{"compound": "TiSi2", "space_group": "Fddd", "system": "C54 structure, axes b < a < c, in compression along [001], other stresses relaxed", "method": "PBEsol", "remark": "past the first instability in r2SCAN", "true compressive stress (at 16% compressive strain) [GPa]": 84.5, "true compressive stress (at 16.6% compressive strain) [GPa]": 85.1, "true compressive stress (at 18% compressive strain) [GPa]": 82.4}
{"compound": "hexagonal gallium mononitride (GaN)", "space_group": "P6₃mc, No. 186", "system": "hexagonal wurtzite, compressive loading parallel to [101̄0], cell otherwise free to deform", "method": "r2SCAN", "true compressive stress (at 12% compressive strain) [GPa]": 32.6, "true compressive stress (at 14% compressive strain) [GPa]": 35.9, "true compressive stress (at 16% compressive strain) [GPa]": 37.5, "true compressive stress (at 17% compressive strain) [GPa]": 37.4}
{"compound": "cubic carbon (C)", "space_group": "Fd3̄m, No. 227", "system": "under [111] uniaxial compressive stress", "method": "PBEsol", "true compressive stress (at 29% compressive strain) [GPa]": 487.9, "true compressive stress (at 30% compressive strain) [GPa]": 419.8}
{"compound": "cubic cobalt disilicide (CoSi₂)", "space_group": "Fm3̄m, No. 225", "system": "cubic fluorite, compressed along [100] with the remaining strain components free to relax", "method": "PBEsol", "remark": "past the first instability in r2SCAN", "true compressive stress (at 14% compressive strain) [GPa]": 42.9, "true compressive stress (at 16% compressive strain) [GPa]": 55.1, "true compressive stress (at 18% compressive strain) [GPa]": 69.4, "true compressive stress (at 20% compressive strain) [GPa]": 86.5, "true compressive stress (at 22% compressive strain) [GPa]": 106.0, "true compressive stress (at 24% compressive strain) [GPa]": 127.9}